Computed values

Crystal	System	Theory	WF [eV]
V<sub>3</sub>C	(100)-oriented slab, about 8 Å thick, with W for the outermost V	PBEsol	4.86